Computed values

compound & symmetry & system & method & remark & ΔE$_f$ [eV] \\
\hline
orthorhombic Al3 Ga1 Sb4 & Pmm2 & neutral aluminum-site vacancy (site 1 of 2), pure-element reservoirs, 32-atom supercell & MACE-MPA-0 (machine-learned potential) & - & 1.5 \\
orthorhombic Cr1 Cu1 O2 & Cmcm & neutral chromium-site vacancy, pure-element reservoirs, 32-atom supercell & HSE06 hybrid DFT & doubtful: it includes the strain energy of another functional's geometry & 8.0 \\
CsKAgSb & P21/m & neutral Ag-on-K antisite, 32-atom cell, from the pure elements & r2SCAN meta-GGA & - & 1.6 \\
triclinic Cs2 H1 Sb1 Sn1 & P$\bar{1}$ & neutral cesium-site vacancy (15-fold site), pure-element reservoirs, 30-atom supercell & r2SCAN meta-GGA & - & 1.9 \\
stillwellite-type PbBPO$_5$ & - & neutral hydrogen interstitial, pure-element reservoirs, 24-atom supercell & HSE06 hybrid DFT & doubtful: it includes the strain energy of another functional's geometry & 3.0 \\
tetragonal Ge2 Rh1 Si1 Sr1 & I4mm & neutral rhodium self-interstitial, pure-element reservoirs, 25-atom supercell & r2SCAN+D3(BJ) & doubtful: it includes the strain energy of another functional's geometry & 0.7 \\
triclinic C2 Ge6 Si5 Sn3 & P1 & neutral hydrogen interstitial, pure-element reservoirs, 32-atom supercell & HSE06 hybrid DFT & doubtful: it includes the strain energy of another functional's geometry & -0.9 \\
In1 S1 Sb1 Se2 & - & neutral selenium-site vacancy (next to 3 Sb) in a sheet, pure-element reservoirs, 35-atom supercell & DFT-LDA & doubtful: it includes the strain energy of another functional's geometry & 1.8 \\
tetragonal La1 Mg1 Sb2 & P4/nmm & neutral lanthanum self-interstitial, pure-element reservoirs, 64-atom supercell & MACE-MPA-0 (machine-learned potential) & - & 2.2 \\
Ru3Rh2CoAl6 & Immm & neutral Rh vacancy, 24-atom cell, from the pure elements & r2SCAN+rVV10 & - & 3.2 \\
cubic Fe1 Ir7 & Fm$\bar{3}$m & neutral hydrogen interstitial, 32-atom cell, Ir-rich growth conditions & PET-OMat-S (machine-learned potential) & - & 0.8 \\
tetragonal Bi3 Pd12 Zr1 & P4/mmm & neutral bismuth-site vacancy (site 2 of 2), pure-element reservoirs, 32-atom supercell & r2SCAN-L & doubtful: it includes the strain energy of another functional's geometry & 1.0 \\